Calculated properties

Fr3HBr2 (P-3m1)
functional: PET-MAD-S 1.6+D3(BJ) (machine-learned potential)
enthalpy of formation: -1.39 eV per atom

CsCl-type cobalt monosilicide (Pm-3m), uniaxially strained by -1% along [111]
functional: OFR2
total magnetic moment per atom: 0.35 μB/atom

Sn2Si5C (I-4), +1.2% (001) biaxial strain
functional: MS2
calculated VBM–CBM gap: 0.52 eV

KScSSe (R3m)
functional: DFT-PBEsol
cell volume per atom: 23.8 Å3/atom

silver thioaluminate (R3m)
functional: DFT-PBEsol
Voigt–Reuss–Hill shear modulus: 19.93 GPa
isotropic Young's modulus in the Voigt–Reuss–Hill (VRH) scheme: 55.51 GPa
relative energy vs. the Ama2 polymorph: -50.50 meV atom⁻¹
Poisson's ratio νH in the Hill approximation: 0.393
longitudinal wave velocity of the polycrystalline aggregate: 4.954 km/s

Ni9GeSb2 (P4/mmm), uniaxial ε_[001] = -3%, ε⊥ = 0
functional: MVS
DOS within ~0.4 eV of EF: 0.621 states/eV per atom

W-Co-Ni-Al compound WCoNi2Al4 (P4/mmm)
functional: LAK
total magnetic moment per atom: 0.24 μB/atom

Ti-Cu-Al compound Ti2CuAl (P21/m), uniaxially strained by +1.2% along [100]
functional: DFT-PBEsol
calculated VBM–CBM gap: 0.00 eV

yttrium tungsten oxide (YWO4) (I41/a), pressurized to 9 GPa
functional: rMS-RPBEl
DOS within ~0.4 eV of EF: 0.594 states/eV per atom

Ti-Fe-In compound TiFe4In (F-43m)
functional: DFT-r2SCAN
remark: doubtful
cell volume per atom: 13.8 Å3/atom

Ti3WCo2Ge3 (Amm2)
functional: SevenNet-l3i5 (machine-learned potential)
lowest zone-center optical phonon frequency (negative if imaginary): 77.69 cm⁻¹

Pd6Si (P4/mmm)
functional: DFT-PBEsol
density: 10.71 g cm⁻³
⟨dNN⟩: 2.503 Å
unit cell dimension a: 3.890 Å
lattice constant c: 6.829 Å
mean first-shell distance at the Pd site: 2.684 Å

Eu-Mg-Zn-Al compound Eu2MgZnAl6 (C222), -1.5% (100) biaxial strain
functional: DFT-HSE06
DOS within ~0.2 eV of EF: 0.238 states/eV per atom
DOS spin polarization near EF: -0.10 %
maximum local spin moment: 6.976 μ_B
E_strained − E_unstrained: 4.200 meV atom⁻¹
average in-plane stress (tensile positive): -2.058 GPa

211 MAX phase AlZr2C
functional: DFT-PBEsol
DOS within ~0.2 eV of EF: 0.345 states/eV per atom
Voigt–Reuss–Hill shear modulus: 96.76 GPa
isotropic Young's modulus in the Voigt–Reuss–Hill (VRH) scheme: 233.2 GPa
C11: 274.3 GPa
C12: 67.69 GPa
C13: 67.51 GPa

magnesium dicarbide (P42/mnm), +0.75% (110) biaxial strain
functional: vdW-DF-C09
effective mass of electrons: 0.43 m0

ZrHf3Se3Te5 (P3m1)
functional: N12-SX
DOS within ~0.4 eV of EF: 0.132 states/eV per atom

zinc metavanadate (C2), uniaxially strained by -2% along [100]
functional: DFT-PBEsol
density: 3.828 g cm⁻³
⟨dNN⟩: 1.734 Å
experimental value: unstrained ZnV2O6 (C2): density 4350 kg/m³

Sn4Se3S (C2)
functional: PET-OMat-S (machine-learned potential)
enthalpy of formation: -0.30 eV per atom

antifluorite dimagnesium silicide
functional: PET-OMat-S (machine-learned potential)
longitudinal wave velocity of the polycrystalline aggregate: 7.869 km/s
polycrystalline transverse sound velocity: 4.818 km/s
θD^el: 569.5 K
experimental value: Debye temperature 450 K (300 K)

A15 V3Sn (Pm-3n), -2.4% uniaxial strain along [111]
functional: DFT (LDA)
DOS within ~0.2 eV of EF: 1.554 states/eV per atom

MgScAl6 (P4/mmm), +1% biaxial strain in the (001) plane, other dimensions held
functional: DFT-HSE06
DOS within ~0.2 eV of EF: 0.312 states/eV per atom

Rh-Pt compound Rh5Pt4 (I4/mmm), uniaxially strained by -0.75% along [110]
functional: DFT-r2SCAN
cell volume per atom: 14.4 Å3/atom

lead cadmium tin sulfide (Pb2CdSn2S5) (R-3m), +1% (0001) biaxial strain
functional: WC
calculated smallest valence-to-conduction band gap at the same k-point: 0.252 eV

C12H10CuN12 (P-1), +0.75% (001) biaxial strain
functional: PBE0-1/3
calculated VBM–CBM gap: 5.73 eV